| crystal | system | functional | remark | ε∞ (mean) |
|---|---|---|---|---|
| Lu-doped, O-deficient tetragonal ZrO2 (P42/nmc) with Lu on 6.25% of cation sites and compensating vacancies on 1.56% of O sites | Zr30Lu2O63 SQS supercell, one configuration, matched to the polar phase's (111) plane at 0% biaxial strain, own lowest-energy orientation | DFT (PBEsol) | not checked against measurements | 5.50 |
| tetragonal Hf0.5Zr0.5O2:Sn (P42/nmc, Sn at 6.25% of cations) | Hf15Zr15Sn2O64 SQS supercell, one configuration, matched to the polar phase's (111) plane at 0% biaxial strain, own lowest-energy orientation | DFT-LDA | not checked against measurements | 5.38 |